Simulation summary

BeCuISe (space group P-4m2)
functional: r2SCAN+rVV10
atomic volume: 21.7 Å³ per atom